{"compound": "In-Ga-Zn oxide (amorphous, 1:1:4 metal atomic ratio)", "system": "metal atom (of those within 4 Å) whose 1s level changes most at an O vacancy (charge +2)", "method": "r2SCAN ΔSCF", "remark": "not checked against measurements; a learned potential made the glass; without the cell's charged background, about 0.2 eV higher per unit of positive charge; some sites include a lasting rearrangement of the glass", "mean Zn 2p core-level binding-energy shift over the 13 sites bonded to 3 O (relative to the Zn mean in the defect-free film) [eV]": 0.80}
{"compound": "non-crystalline Ga-Zn oxide of metal composition Ga:Zn = 1:1", "system": "Zn atom (with a share of the trapped electrons; neighbours O at 1.92, 1.96 and 2.11 Å; nearest metal Ga at 2.42 Å; 2.41 Å from the defect) at interstitial H (charge -1; as a hydroxyl; nearest metals Zn at 2.4 Å, Zn at 2.5 Å, Ga at 2.6 Å, Ga at 2.7 Å and Zn at 2.7 Å)", "method": "HSE06 ΔSCF on r2SCAN geometries", "remark": "not checked against measurements; a learned potential made the glass; metals trap two of the electrons; includes a lasting rearrangement of the glass; without the cell's charged background, about 0.2 eV higher per unit of positive charge", "zinc 2p core-level binding energy minus its mean value in the film without defects [eV]": -0.47}
{"compound": "Cu2O", "space_group": "Pn-3m", "system": "Cl on O's site next to Zn on Cu's site, charge 0, atom: Zn with 1 O at 1.92 Å and 2 Cu at 2.36 to 2.37 Å, part of the defect", "method": "r2SCAN ΔSCF", "remark": "such values missed their lab check, which had only other elements; less sure, as charge may have moved towards the hole", "Zn 2p core-level binding energy shift relative to substitutional Zn on the Cu site in charge state +1 [eV]": -1.21, "final-state contribution to the Zn 2p core-level shift relative to Zn on the Cu site in charge state +1 [eV]": -0.12}
{"compound": "non-crystalline In-Zn oxide of metal composition In:Zn = 1:3", "system": "Zn atom (neighbours O at 1.84, 1.84 and 1.89 Å; nearest metal Zn at 2.90 Å; 2.14 Å from the defect) at an O vacancy (charge +2; the missing O was bonded to 2 In and 2 Zn; nearest metals Zn at 2.1 Å, Zn at 2.5 Å, In at 2.5 Å, Zn at 2.9 Å and In at 2.9 Å)", "method": "LAK ΔSCF on r2SCAN geometries", "remark": "not checked against measurements; a learned potential made the glass; includes a lasting rearrangement of the glass; without the cell's charged background, about 0.2 eV higher per unit of positive charge", "zinc 2p core-level binding energy minus its mean value in the film without defects [eV]": 0.64}
{"compound": "In-Ga-Zn oxide (amorphous, 2:1:2 metal atomic ratio)", "system": "Zn atom (neighbours O at 1.90, 1.95, 2.00 and 2.02 Å; nearest metal Zn at 3.06 Å; 2.7 Å from the defect) at an O vacancy (charge +2; the missing O was bonded to 1 In, 1 Ga and 1 Zn; nearest metals Zn at 2.7 Å, Zn at 2.7 Å, Ga at 2.8 Å, In at 3.1 Å and Ga at 3.6 Å)", "method": "r2SCAN ΔSCF", "remark": "not checked against measurements; a learned potential made the glass; includes a lasting rearrangement of the glass; without the cell's charged background, about 0.2 eV higher per unit of positive charge", "zinc 2p core-level binding energy minus its mean value in the film without defects [eV]": 0.01}
{"compound": "non-crystalline In-Zn oxide of metal composition In:Zn = 1:1", "system": "nearest metal to an H on metal at an O vacancy holding two H (charge 0)", "method": "HSE06 ΔSCF on r2SCAN geometries", "remark": "not checked against measurements; a learned potential made the glass; some sites aren't minima in HSE06; some sites include a lasting rearrangement of the glass", "shift in Zn 2p core-electron binding energy (ΔCEBE) from the Zn average of the film without defects, maximum of 5 zinc sites [eV]": 0.32, "Zn 2p binding energy shift scatter (1σ, 5 sites where the selected atom is Zn) [eV]": 0.22}
{"compound": "non-crystalline Ga-Zn oxide of metal composition Ga:Zn = 1:5", "system": "Zn atom (with a share of the trapped electrons; neighbours O at 1.99, 2.05 and 2.17 Å; nearest metal Zn at 2.42 Å; 4.03 Å from the defect) at interstitial H (charge -1; as a hydroxyl; nearest metals Zn at 2.5 Å, Zn at 2.5 Å, Zn at 3.3 Å, Zn at 3.4 Å and Zn at 3.6 Å)", "method": "HSE06 ΔSCF on r2SCAN geometries", "remark": "not checked against measurements; a learned potential made the glass; it may ionize in a larger cell; metals trap two of the electrons, and in HSE06 such forms are almost never as stable as charge +1; without the cell's charged background, about 0.2 eV higher per unit of positive charge", "zinc 2p core-level binding energy minus its mean value in the film without defects [eV]": -0.47}
{"compound": "amorphous In-Ga-Zn oxide (In:Ga:Zn = 1:1:2)", "system": "Zn atom (with a share of the trapped electrons; neighbours O at 1.97, 2.05 and 2.12 Å; nearest metal In at 2.60 Å; 2.46 Å from the defect) at interstitial H (charge -1; as a hydroxyl; nearest metals Zn at 2.5 Å, Zn at 2.5 Å, Zn at 2.7 Å, Ga at 2.8 Å and In at 3.1 Å)", "method": "HSE06 ΔSCF on r2SCAN geometries", "remark": "not checked against measurements; a learned potential made the glass; it may ionize in a larger cell; metals trap two of the electrons, and in HSE06 such forms are almost never as stable as charge +1; includes a lasting rearrangement of the glass; without the cell's charged background, about 0.2 eV higher per unit of positive charge", "zinc 2p core-level binding energy minus its mean value in the film without defects [eV]": -0.61}
{"compound": "non-crystalline In-Zn oxide of metal composition In:Zn = 1:5", "system": "Zn atom (neighbours O at 1.85, 1.88 and 1.89 Å; nearest metal Zn at 2.88 Å; 2.35 Å from the defect) at an O vacancy (charge +2; the missing O was bonded to 1 In and 2 Zn; nearest metals In at 2.1 Å, Zn at 2.3 Å, Zn at 2.4 Å, Zn at 3.1 Å and Zn at 3.1 Å)", "method": "r2SCAN ΔSCF", "remark": "not checked against measurements; a learned potential made the glass; without the cell's charged background, about 0.2 eV higher per unit of positive charge", "zinc 2p core-level binding energy minus its mean value in the film without defects [eV]": 0.44}
{"compound": "amorphous In-Ga-Zn oxide (In:Ga:Zn = 1:2:1)", "system": "Zn atom (with a share of the trapped electrons; neighbours O at 1.94, 2.01 and 2.02 Å; nearest metal Ga at 2.44 Å; 1.58 Å from the defect) at an O vacancy holding one H (charge -1; as H on metal; the missing O was bonded to 2 In and 1 Ga; nearest metals Zn at 1.6 Å, Ga at 1.7 Å, In at 2.3 Å, In at 2.5 Å and In at 3.7 Å)", "method": "r2SCAN ΔSCF", "remark": "not checked against measurements; a learned potential made the glass; metals trap two of the electrons, and in HSE06 such forms are almost never as stable as charge +1; without the cell's charged background, about 0.2 eV higher per unit of positive charge", "zinc 2p core-level binding energy minus its mean value in the film without defects [eV]": -0.31}
{"compound": "HfO2 on In3GaZn2O8 (both amorphous)", "system": "Zn atom (bonded to 1 H at 1.79 Å and 3 O at 1.90 to 1.98 Å; bonded to the added H; 1.4 Å into the amorphous In3GaZn2O8 from the interface) at an O vacancy with added 2 H (charge +2; 0.4 Å into the amorphous In3GaZn2O8 from the interface) in a stack", "method": "r2SCAN ΔSCF on HSE06 geometries", "remark": "atoms' shifts narrowly missed their lab check; one small model of the interface", "Zn 2p binding energy shift relative to the average inside the defect-free amorphous In3GaZn2O8 [eV]": 0.80}
{"compound": "InGaZnO4 in the amorphous state", "system": "Zn atom (neighbours O at 1.83, 1.86 and 1.97 Å; nearest metal Zn at 2.76 Å; 3.94 Å from the defect) at interstitial H (charge +1; as a hydroxyl; nearest metals Zn at 2.6 Å, In at 2.6 Å, Ga at 2.6 Å, In at 2.7 Å and Zn at 2.8 Å)", "method": "r2SCAN ΔSCF", "remark": "not checked against measurements; a learned potential made the glass; includes a lasting rearrangement of the glass; without the cell's charged background, about 0.2 eV higher per unit of positive charge", "zinc 2p core-level binding energy minus its mean value in the film without defects [eV]": 0.66}
{"compound": "In-Ga-Zn oxide (amorphous, 1:3:6 metal atomic ratio)", "system": "Zn atom (with a share of the trapped electrons; neighbours O at 1.98, 2.09 and 2.12 Å; nearest metal Zn at 2.55 Å; 1.58 Å from the defect) at an O vacancy (charge 0; the missing O was bonded to 1 In, 1 Ga and 2 Zn; nearest metals Zn at 1.6 Å, Zn at 1.7 Å, In at 2.2 Å, Ga at 2.4 Å and Zn at 2.8 Å)", "method": "r2SCAN ΔSCF", "remark": "not checked against measurements; a learned potential made the glass", "zinc 2p core-level binding energy minus its mean value in the film without defects [eV]": -0.05}
{"compound": "HfO2 on InGaZn4O7 (both amorphous)", "system": "Zn atom (bonded to 3 O at 1.95 to 2.10 Å and 2 F at 2.07 to 2.17 Å; bonded to the added F; 1.1 Å into the amorphous InGaZn4O7 from the interface) at an O vacancy with added 2 F (charge 0; 1.3 Å into the amorphous InGaZn4O7 from the interface) in a stack", "method": "r2SCAN ΔSCF on HSE06 geometries", "remark": "atoms' shifts narrowly missed their lab check; one small model of the interface", "Zn 2p binding energy shift relative to the average inside the defect-free amorphous InGaZn4O7 [eV]": 0.31}
{"compound": "non-crystalline In-Zn oxide of metal composition In:Zn = 1:2", "system": "Zn atom (with a share of the trapped electrons; neighbours O at 1.90 and 2.05 Å; nearest metal Zn at 2.39 Å; 1.72 Å from the defect) at an O vacancy (charge 0; the missing O was bonded to 1 In and 3 Zn; nearest metals Zn at 1.7 Å, Zn at 1.8 Å, In at 2.2 Å, Zn at 2.7 Å and In at 3.0 Å)", "method": "r2SCAN ΔSCF", "remark": "not checked against measurements; a learned potential made the glass; it may ionize in a larger cell; includes a lasting rearrangement of the glass", "zinc 2p core-level binding energy minus its mean value in the film without defects [eV]": 0.18}
{"compound": "amorphous In-Ga-Zn oxide (In:Ga:Zn = 1:4:1)", "system": "Zn atom (neighbours O at 1.91, 1.97, 2.02 and 2.13 Å; nearest metal In at 3.09 Å; 1.99 Å from the defect) at an O vacancy (charge +2; the missing O was bonded to 2 Ga and 1 Zn; nearest metals Zn at 2.0 Å, Ga at 2.4 Å, Ga at 3.0 Å, Zn at 3.5 Å and In at 3.6 Å)", "method": "HSE06 ΔSCF on r2SCAN geometries", "remark": "not checked against measurements; a learned potential made the glass; without the cell's charged background, about 0.2 eV higher per unit of positive charge", "zinc 2p core-level binding energy minus its mean value in the film without defects [eV]": 0.53}
{"compound": "In-Ga-Zn oxide (amorphous, 5:1:6 metal atomic ratio)", "system": "Zn atom (with a share of the trapped electrons; neighbours O at 1.90, 1.94 and 2.04 Å; nearest metal In at 2.53 Å; 2.26 Å from the defect) at interstitial H (charge -1; as a hydroxyl; nearest metals Zn at 2.3 Å, Zn at 2.4 Å, Zn at 2.5 Å, In at 2.5 Å and Zn at 2.8 Å)", "method": "LAK ΔSCF on r2SCAN geometries", "remark": "not checked against measurements; a learned potential made the glass; it may ionize in a larger cell; metals trap two of the electrons, and in HSE06 such forms are almost never as stable as charge +1; without the cell's charged background, about 0.2 eV higher per unit of positive charge", "zinc 2p core-level binding energy minus its mean value in the film without defects [eV]": -0.31}
{"compound": "non-crystalline Ga-Zn oxide of metal composition Ga:Zn = 2:1", "system": "Zn atom (with a share of the trapped electrons; neighbours O at 1.95, 1.98 and 2.03 Å; nearest metal Zn at 2.45 Å; 2.58 Å from the defect) at interstitial H (charge -1; as a hydroxyl; nearest metals Zn at 2.3 Å, Ga at 2.4 Å, Ga at 2.5 Å, Zn at 2.6 Å and Ga at 3.3 Å)", "method": "r2SCAN ΔSCF", "remark": "not checked against measurements; a learned potential made the glass; it may ionize in a larger cell; metals trap two of the electrons; without the cell's charged background, about 0.2 eV higher per unit of positive charge", "zinc 2p core-level binding energy minus its mean value in the film without defects [eV]": -0.92}
{"compound": "In-Ga-Zn oxide (amorphous, 3:2:1 metal atomic ratio)", "system": "nearest metal to an H on metal at interstitial H (charge -1)", "method": "HSE06 ΔSCF on r2SCAN geometries", "remark": "not checked against measurements; a learned potential made the glass; without the cell's charged background, about 0.2 eV higher per unit of positive charge; some sites include a lasting rearrangement of the glass; most sites probably have a lower form", "min. ΔBE(Zn 2p) (7 Zn sites, vs. mean Zn BE of the defect-free film) [eV]": -0.42, "shift in Zn 2p core-electron binding energy (ΔCEBE) from the Zn average of the film without defects, maximum of 7 zinc sites [eV]": 0.26}
{"compound": "In-Ga-Zn oxide (amorphous, 1:3:2 metal atomic ratio)", "system": "Zn atom (with a share of the trapped electrons; neighbours O at 1.99, 2.00 and 2.11 Å; nearest metal Ga at 2.37 Å; 1.74 Å from the defect) at an O vacancy holding one H (charge -1; as H on metal; the missing O was bonded to 2 Ga and 1 Zn; nearest metals Ga at 1.6 Å, Zn at 1.7 Å, Ga at 1.9 Å, Ga at 2.9 Å and Zn at 3.4 Å)", "method": "r2SCAN ΔSCF", "remark": "not checked against measurements; a learned potential made the glass; it may ionize in a larger cell; metals trap two of the electrons, and in HSE06 such forms are almost never as stable as charge +1; without the cell's charged background, about 0.2 eV higher per unit of positive charge", "zinc 2p core-level binding energy minus its mean value in the film without defects [eV]": -0.41}
{"compound": "non-crystalline In-Zn oxide of metal composition In:Zn = 5:1", "system": "Zn atom (neighbours O at 1.91, 1.93, 1.96 and 2.15 Å; nearest metal Zn at 3.05 Å), pristine, quenched model 6", "method": "LAK ΔSCF on r2SCAN geometries", "remark": "not checked against measurements; a learned potential made the glass", "zinc 2p core-level binding energy minus its mean value in the film without defects [eV]": -0.19}
{"compound": "non-crystalline Ga-Zn oxide of metal composition Ga:Zn = 1:2", "system": "Zn atom (neighbours O at 1.89, 1.92, 2.01 and 2.04 Å; nearest metal Zn at 3.01 Å; 2.33 Å from the defect) at interstitial H (charge +1; as a hydroxyl; nearest metals Zn at 2.3 Å, Zn at 2.4 Å, Ga at 2.5 Å, Zn at 2.5 Å and Zn at 2.5 Å)", "method": "HSE06 ΔSCF on r2SCAN geometries", "remark": "not checked against measurements; a learned potential made the glass; without the cell's charged background, about 0.2 eV higher per unit of positive charge", "zinc 2p core-level binding energy minus its mean value in the film without defects [eV]": 0.29}
{"compound": "In-Ga-Zn oxide (amorphous, 2:1:3 metal atomic ratio)", "system": "Zn atom (neighbours O at 1.93, 1.96, 2.00 and 2.01 Å; nearest metal Zn at 2.77 Å; 2.16 Å from the defect) at an O vacancy (charge +2; the missing O was bonded to 2 Ga and 2 Zn; nearest metals Ga at 2.1 Å, Zn at 2.2 Å, Zn at 2.4 Å, Ga at 2.4 Å and Zn at 3.2 Å)", "method": "LAK ΔSCF on r2SCAN geometries", "remark": "not checked against measurements; a learned potential made the glass; without the cell's charged background, about 0.2 eV higher per unit of positive charge", "zinc 2p core-level binding energy minus its mean value in the film without defects [eV]": 0.15}
{"compound": "In-Ga-Zn oxide (amorphous, 10:1:1 metal atomic ratio)", "system": "Zn atom (neighbours O at 1.89, 1.95, 1.96 and 1.96 Å; nearest metal In at 2.91 Å), pristine, quenched model 6", "method": "r2SCAN ΔSCF", "remark": "not checked against measurements; a learned potential made the glass", "zinc 2p core-level binding energy minus its mean value in the film without defects [eV]": -0.55}